First-principles data

## La2ZnNiS6 in P212121
r2SCAN+rVV10 results
volume: 20.8 Å³/atom

## YMn₂AlC in Cmcm, No. 63
DFT-r2SCAN results
volume: 15.3 Å³/atom

## Zr₂GeN₄ in Pnma, No. 62
DFT-r2SCAN results
volume: 11.2 Å³/atom

## VMo2Cr in Cmme
DFT-r2SCAN results
volume: 14.4 Å³/atom

## TiAs in P6₃/mmc, No. 194
DFT-PBEsol results
volume: 16.8 Å³/atom

## Cu3PdO4 in Cmmm
r2SCAN+U+rVV10 results
volume: 11.1 Å³/atom

## Ba₂BeN₂ in C2/m, No. 12
DFT-r2SCAN results
volume: 19.8 Å³/atom

## Al₂ZrO₅ in P1̄, No. 2
DFT-r2SCAN results
volume: 11.3 Å³/atom

## GaAlV4O8 in I-4m2
r2SCAN+U results
volume: 10.3 Å³/atom

## Ca₂MoCu in Pmc2₁, No. 26
DFT-r2SCAN results
volume: 27.9 Å³/atom

## Ti₃SbN₃ in P4/mmm, No. 123, spin-restricted
DFT-r2SCAN results
volume: 12.7 Å³/atom

## Ba₂OsC₂ in Immm, No. 71
DFT-r2SCAN results
volume: 21.2 Å³/atom